{"compound": "TiNiIn", "space_group": "P-62m", "method": "LDA", "DOS within ~0.4 eV of EF [states/eV per atom]": 0.753}
{"compound": "Li2TlAsI6", "space_group": "R-3", "system": "+2% [0001] uniaxial strain", "method": "r2SCAN", "strain-induced change in total energy [meV atom⁻¹]": 0.574, "σ_uniaxial (tensile > 0) [GPa]": 0.242}